crystal; symmetry; case; theory; remark; result
titanium disilicide (TiSi2); Fddd; substitutional tin impurity at the silicon site, cell axes in order of increasing length a, b, c; r²SCAN; not checked against measurements; "E_f − E_f,min for Sn sites, Ti-rich limit bounded by zero native defect formation energy 0.00 eV; E_f − E_f,min for Sn sites, Si-rich limit bounded by zero native defect formation energy 1.24 eV; formation energy relative to the most stable Sn site, at the midpoint of the chemical potential range 0.00 eV"
ruthenium aluminide (RuAl); Pm-3m; substitutional tin impurity at the aluminum site; r²SCAN; not checked against measurements; "E_f − E_f,min for Sn sites, Ru-rich limit bounded by zero native defect formation energy 0.00 eV; E_f − E_f,min for Sn sites, Al-rich limit bounded by zero native defect formation energy 0.22 eV; formation energy relative to the most stable Sn site, at the midpoint of the chemical potential range 0.00 eV"